At the PET-MAD-S 1.6 (machine-learned potential) level, tetragonal TaZrC₂ (space group P4/mmm, no. 123) shows a volume of 12 Å³ per atom.

According to DFT-r2SCAN, a (110)-oriented slab of AuTi (around 7 angstroms thick, outermost gold swapped out for platinum) has a density of states within about 0.2 eV of the Fermi level of 0.918 states/eV per atom, a spin polarisation near the Fermi level of 33.06 % and a largest spin moment on one atom of 0.745 μB.

According to PET-OMat-S (machine-learned potential), a (010)-oriented surface of monoclinic Ga₃AlN₄ (space group Cm, no. 8) (film thickness 6.3 Å) has a surface energy of 1.8 J/m².

At the DFT-PBE level, Sn_Al (site 2 of 2) in trigonal AlGa₂N₃ (space group P3m1, no. 156) (Sn doping level: 16.7%) shows a lattice constant a of 3.221 Å, a lattice constant c of 15.69 Å, a mean distance from the doped site to its 4 nearest neighbours of 2.162 Å and a change in volume per atom of 3.179 %.

At the HSE06@PBE level, a (100)-oriented surface of orthorhombic BaCsI₃ (space group Pnma, no. 62) (film thickness 9.1 Å) shows an ionization potential of 6.6 eV.

At the DFT-PBEsol level, the (100) surface of LaTiSi2 (space group Pmn21) (7.5 Å film) shows a theoretical band gap of 0.0 eV.

At the DFT (LDA) level, Ni_Al (next to 8 Al and 4 Ti) in tetragonal AlGaTi (space group I4̄m2, no. 119) (1-in-8 replacement) (remark: doubtful: it includes the strain energy of another functional's geometry) shows a substitution energy of -0.2 eV.

According to DFT (LDA), orthorhombic Al₆GaIn (space group Immm, no. 71) has a density of states within about 0.4 eV of the Fermi level of 0.405 states/eV per atom.

At the HSE06@PBE level, monoclinic Bi₂Sb₂S₃Te₃ (space group C2/m, no. 12) shows a theoretical smallest direct gap of 0.474 eV.

According to DFT-PBE, a (110)-oriented surface of tetrataenite (FeNi) (film thickness 7.1 Å) has a work function of 4.6 eV.

According to MACE-MPA-0 (machine-learned potential), orthorhombic NbTaN₂ (space group Imm2, no. 44) (remark: without LO-TO splitting) has a highest zone-center phonon frequency of 557 cm⁻¹.

At the SevenNet-l3i5+D3(BJ) (machine-learned potential) level, neutral Al_La in rhombohedral Al₂YLaO₆ (space group R32, no. 155) (40-atom cell, chemical potentials of the pure elements) shows a formation energy of 4.8 eV.